Calculated properties

r2SCAN+rVV10 run on NF₃(ads) on dehydrated amorphous SiO₂, 1.4 free OH per 100 Å², strained Si exposed, adsorbed as the whole molecule, 0.69 per square nanometre (remark: one small patch, and a learned potential made the glass; the surface is metastable, as it has a lower form; at best metastable, as a reacted form is lower in r2SCAN+rVV10) finished: deformation energy of the surface = 0.01 eV, deformation energy of the adsorbate = 0.00 eV, interaction energy of the deformed adsorbate and surface = -0.37 eV, nonlocal dispersion term of the adsorption energy = -0.25 eV, zero-point energy change on adsorption = 0.02 eV, highest harmonic wavenumber of the adsorbate = 1045 cm-1